Calculated properties

[PBE+D3(BJ)] W2MoS3Se3 (Cm), atomically thin sheet, 1 layer: cleavage energy = 0.55 J/m²
[PBE+D3(BJ)] bulk Janus 3R-MoSSe, atomically thin sheet, 4 layers: cleavage energy = 0.65 J/m²
[vdW-DF-C09] YCl (R-3m), atomically thin sheet, 2 layers: cleavage energy = 0.37 J/m²
[rev-vdW-DF2] CdTeMoO6 (P-421m), atomically thin sheet, 2 layers: cleavage energy = 0.45 J/m²
[PET-OMat-S (machine-learned potential)] SnGeS4 (P2/m), atomically thin sheet, 1 layer (remark: doubtful: it includes the strain energy of another functional's geometry): cleavage energy = -0.12 J/m²
[r2SCAN+rVV10] YCI (C2/m), atomically thin sheet, 2 layers: cleavage energy = 0.24 J/m²
[PBE+D3(BJ)] NbMoReS6 (Cm), sheet, 1 layer: cleavage energy = 0.53 J/m²
[r2SCAN+D3(BJ)] CuI (P3m1), atomically thin sheet, 1 layer: cleavage energy = 0.28 J/m²